We ran HSE06 on Sc4TaNb3O16 (space group C2) and found that its median ħω of optical transitions is 8.871 eV. We ran BEEF-vdW on Sn2Ca6NF (space group Fm-3m, #225) and found that its median ħω of optical transitions is 1.954 eV. When Sr3Al3SiGeNbO14 (space group P3, #143) is calculated with HSE06, the median ħω of optical transitions is 12.00 eV. When CaAu2SiS4 (space group I222) is calculated with LDA, the median ħω of optical transitions is 5.095 eV. When ordered Mg0.8Zn0.2S0.2Te0.8 (space group P1, #1) is calculated with r²SCAN, the median ħω of optical transitions is 5.615 eV. We ran HSE06 on ordered CdGeAs0.5P1.5 (space group C2, #5) and found that its median ħω of optical transitions is 4.396 eV. When Ga5AlN5P (space group P1, #1) is calculated with B1WC, the median ħω of optical transitions is 7.789 eV. We ran SCAN on TeO3 (space group R-3c) and found that its median ħω of optical transitions is 8.708 eV. We ran mTASK on GaAgP2Se4S2 (space group C2, #5) and found that its median ħω of optical transitions is 6.428 eV. When MgSbSe3 (space group R-3, #148) is calculated with CAM-B3LYP, the median ħω of optical transitions is 8.147 eV. When Zn6TeSe5 (space group C2, #5) is calculated with PBEsol, the median ħω of optical transitions is 4.067 eV and the ΔE_mix vs. P6422 ZnTe and P6422 ZnSe is 12.20 meV/atom. When ordered K0.25Na0.75HS (space group P1, #1) is calculated with G0W0+BSE, the median ħω of optical transitions is 8.218 eV. We ran rev-vdW-DF2 on ordered InGaTe0.5S2.5 (space group Cm, #8) and found that its median ħω of optical transitions is 4.624 eV, its ΔE_mix vs. Cmc21 InGaS3 and Cmc21 InGaTe3 is 13.99 meV/atom and its direction-averaged hole mass m_h (harmonic mean) is 0.489 m_0. We ran HSE06 on AgLiCs2Br4 (space group P4mm, #99) and found that its median ħω of optical transitions is 9.678 eV. When LuYS3 (space group Cmcm, #63) is calculated with PBEsol, the median ħω of optical transitions is 5.019 eV. We ran HSE06 on rutile GeO2 and found that its median ħω of optical transitions is 12.83 eV.